DFT results

Formula & Symmetry & Case & Functional & Bulk modulus K [GPa] \\
\hline
Ti2MoCo & P4/mmm & - & MACE-MPA-0 (machine-learned potential) & 160 \\
CuNiLaNaAs2 & No. 187 & (2,2) superlattice & DFT-PBEsol & 56 \\
SnCuNiCo & No. 6 & (2,2) superlattice & PET-OMat-S (machine-learned potential) & 145 \\
BaSrO2 & P-3m1 & 2 + 2 superlattice & DFT-r2SCAN & 82 \\
NiCoMo2 & No. 25 & - & PET-OMat-S (machine-learned potential) & 240 \\
Ta3Ti3Ge2 & R-3 & 2 + 2 superlattice & PET-MAD-S 1.6 (machine-learned potential) & 134 \\
Ag2AuPt & No. 166 & (1,1) superlattice & EAM (force field) & 156 \\
LaPdGe2Si & I4mm & - & PET-OMat-S (machine-learned potential) & 93 \\
NbWFe2Co8 & P-4m2 & 1 + 1 superlattice & PET-OMat-S (machine-learned potential) & 171 \\
Mn2WCrO8 & No. 12 & (2,2) superlattice & MACE-MPA-0 (machine-learned potential) & 44 \\
Ru2BC & No. 187 & (1,1) superlattice & DFT-PBEsol & 355 \\
Ti2LiNaS4 & No. 10 & (1,1) superlattice & SevenNet-l3i5 (machine-learned potential) & 61 \\